Computed values

PET-OMat-S (machine-learned potential) run on MgTiHgGa in Pmmm, No. 47 finished: bulk elastic modulus = 81 GPa
DFT (r2SCAN) run on Co₇CuN₂ in P4/mmm, No. 123 finished: electronic density of states near the Fermi level (within about 0.2 eV) = 0.659 states/eV per atom, spin polarisation of the electronic states near the Fermi level = -66.88 %, maximum atom-resolved spin moment = 2.090 Bohr magnetons
LAK run on NbNi₃ in R3̄m, No. 166 (remark: doubtful: it includes the strain energy of another functional's geometry) finished: E − E(I4/mmm) = 33.36 meV atom⁻¹
PBEsol+DMFT run on MnSe in P6₃/mmc, No. 194 (remark: not the ground state) finished: highest long-lived on-site d-electron moment in the paramagnetic (PM) phase = 4.009 Bohr magnetons, maximum short-time (τ = 0) d-shell moment = 4.104 Bohr magnetons